Computed values

cubic TaNi$_2$ [Fd$\bar{3}$m] was studied in HSE06 hybrid DFT, where its DOS within ~0.4 eV of E$_F$ equals 0.995 states/eV per atom and its maximum phonon frequency at Γ (simulation cell) equals 398.1 cm-1.
Within BLYP, Hf8Ir2AgAu [I4/mmm] (remark: doubtful: it includes the strain energy of another functional's geometry) is found to have a ΔE$_f$ of -0.49 eV atom⁻¹.